Simulation summary

Within r2SCAN+U, Mg2FeRuO6 (space group R3) (at 600 K) is found to have a lattice thermal conductivity (kL) of 5.2 W/m·K, a lattice contribution to thermal conductivity in the isotopically pure limit of 5.2 W/m·K, a lattice contribution to the thermal conductivity with 100 nm grains of 3.9 W/m·K, a phononic thermal diffusivity of 1.4 mm²/s, a constant-volume volumetric heat capacity ρc_v of 3.73 MJ/(m³ K) and a heat-capacity-weighted anharmonic phonon linewidth as a percentage of frequency of 3.0.
Within r2SCAN, AgMn2InS4 (space group I-42m) is found to have a phonon cut-off frequency ν_max of 343 cm⁻¹, a maximum ωLO(Γ) of 343 cm⁻¹, an average phonon frequency of 188 cm⁻¹, a Debye temperature θD from the average phonon frequency of 360 K, a largest frequency gap in the phonon band structure of 52 cm⁻¹ and a ZPE of 34.9 meV/atom.
Within HSE06+SOC, In5SnSb3Te (space group P1) is found to have a σ/τ at zero doping and T = 300 K of 0.086 ×10¹⁸ per Ω m s, a σ/τ at zero doping and T = 600 K of 0.56 ×10¹⁸ per Ω m s and a σ/τ at zero doping and T = 900 K of 1.2 ×10¹⁸ per Ω m s.
Cl₂Hg₃Se₂ (space group I2₁3, cubic) was studied in r2SCAN+rVV10 and r2SCAN, where its peak electromechanical coupling k² of the shear thickness mode equals 3.5 %, its largest effective transverse piezoelectric coefficient of a clamped film equals 0.25 C/m2 and its max. energy harvesting FoM equals 0.51 GPa.